Computed values

Compound	Case	Method	Remark	Tensile surface stress along the 5.09 Å in-plane lattice vector (compression negative) [N/m]	Surface stress ⊥ 5.09 Å cell edge (+ tensile, − compressive) [N/m]	Absolute in-plane shear surface stress parallel to the 5.09 Å cell edge [N/m]
m-HfO2 (011) slab in vacuum (P21/c, 8 cation layers)	with 1 × (O replaced by 2 Cl) on each face per 37 Å² cell	r²SCAN+rVV10	not checked against measurements	-1.61	1.47	0.43